Simulation summary

r²SCAN gives Al₂Mg in #65 a calculated bandgap energy of 0.00 eV.
PBE gives a neutral O monovacancy in a sheet of OSn (periodic cell with 36 atoms) a vertical distance between the top and bottom atoms of 2.510 Å, a mean outward NN displacement Δr around the defect of -0.092 Å and a maximum atomic displacement in the host lattice of 0.342 Å.
r²SCAN gives an I-on-Se substitution in antifluorite Li₂Se (1 out of 16) a ΔE_sub of 2.63 eV.
SevenNet-l3i5 (machine-learned potential) predicts that a neutral Ag monovacancy in AgAl₅Ta₂ in #123 (32-atom supercell, referenced to the pure elements) has a ΔEf of 0.38 eV.
PBE gives a Se-on-I substitution in NaCl-type IRb (1 out of 16) (remark: doubtful) a largest atomic spin magnetic moment of 0.778 μB.
PBEsol gives a neutral Nb antisite on the Mo site in MoN₃Nb₂ in #187 (24-atom supercell, referenced to the pure elements) a ΔEf of -2.10 eV.
LDA gives CdMgO₃Zn in #8 a CBM effective mass of 0.13 m_0.
r²SCAN gives the CrMo₃N₄ (11-20) surface in #187 (7.0 Å thick) (remark: doubtful) an electronic density of states near the Fermi level (within about 0.2 eV) of 0.480 states/eV per atom.
PBE0 gives a neutral Ge antisite on the Sn site (site 3 of 3) in Ge₄Si₅Sn₃ in #156 (periodic cell with 36 atoms) a calculated largest energy gap near the Fermi level of 0.416 eV and a calculated E_gap (HOMO-LUMO) of 0.416 eV.
vdW-DF-cx gives TiBr3Cl in P2 a V/N of 28.1 Å³ per atom.
PBE gives a neutral Cu vacancy in LaCuOTe in P4/nmm (32-atom cell, from the pure elements) a ΔEf of -0.09 eV.
LDA predicts that the (11-20) surface of Al2PAs in R3m (9.9 Å film) has an electron affinity (EA) of 4.88 eV.
Experiment gives PtSi (Pnma) a work function of 4.97 eV. optB88-vdW gives the orthorhombic PtSi (100) surface in #62 (11.1 Å thick) an E_vac − EF of 5.03 eV.
r²SCAN predicts that Cd₅Hg₃SSeTe₆ in #1 has a V/N of 33.2 Å³ per atom.
r²SCAN predicts that a neutral Al-on-Ga antisite (site 2 of 2) in Ga3AlP4 in Pmm2 (32-atom cell, from the pure elements) (remark: doubtful: it includes the strain energy of another functional's geometry) has a ΔEf of -0.44 eV.
HSE06@PBE gives the CdSe₂Zn (11-20) surface in #160 (16.8 Å thick) an IP of 6.24 eV.
PET-OMat-S (machine-learned potential) gives AlN₅Sc₄ in #12 a lowest optical-branch frequency at the BZ center (negative for an imaginary mode) of 184.9 cm⁻¹.
PBEsol gives the MnP-type AsMo (001) surface in #62 (6.4 Å thick) an electronic density of states near the Fermi level (within about 0.2 eV) of 0.994 states/eV per atom.
PBEsol gives a Ta-on-Hf substitution in HfN₂Nb in #156 (1 out of 9) an electronic density of states near the Fermi level (within about 0.4 eV) of 0.330 states/eV per atom.
When CSi (F-43m) is measured, the band gap is 2.36 eV (3C, approximate). GW (G0W0@PBEsol) gives 3C-CSi in #216 a calculated bandgap energy of 2.25 eV.
r²SCAN gives the (110) surface of SnSi2 in I41/amd (5.2 Å film) (remark: doubtful: it includes the strain energy of another functional's geometry) a surface energy σ of 1.00 J/m2.
HSE06 predicts that the orthorhombic N₂SiZn (010) surface in #33 (9.5 Å thick) has an electron affinity (EA) of 3.15 eV.
PBEsol gives an atomically thin sheet of Pt₂SSeTe₂ a calculated bandgap energy of 0.95 eV.
LDA gives Al₂Ga₂SSeTe₂ in #156 (remark: doubtful: it includes the strain energy of another functional's geometry) a ΔE_mix vs. P3m1 Ga₄Te₂SeS and P3m1 Al₄Te₂SeS of 25.26 meV/atom.